DFT results

At the HSE06@PBE level, ilmenite-type zinc metagermanate in R-3, rhombohedral shows a calculated widest gap near the Fermi level of 4.297 eV and a calculated gap between filled and empty levels of 4.297 eV. According to PBEsol, the (11-20) surface of GaAl2P2As in P3m1 (3.9 Å film) has a surface energy of 0.71 J/m². At the PBEsol level, the (10-10) surface of HfN (hafnium mononitride) in P6_3/mmc, hexagonal (d_slab = 10.8 Å) shows a mean distance to the nearest neighbour of 2.206 Å, a distance between the film's outermost nuclei of 9.485 Å and a shortest distance between two atoms of 2.162 Å. At the PBE level, the (100) surface of NbScB2 in Pmn2_1, orthorhombic (d_slab = 9.5 Å) shows a mean distance to the nearest neighbour of 2.072 Å, a distance between the film's outermost nuclei of 8.299 Å and a shortest distance between two atoms of 1.730 Å.